DFT results

We ran PET-OMat-S (machine-learned potential) on 4H-SiC (P63mc) (started as P63mc (form 1)) and found that its total-energy difference E − E_P3m1 is -539.2 meV atom⁻¹. We ran PET-OMat-S (machine-learned potential) on SiSn (P63mc) and found that its total-energy difference E − E_P3m1 is -12.53 meV atom⁻¹.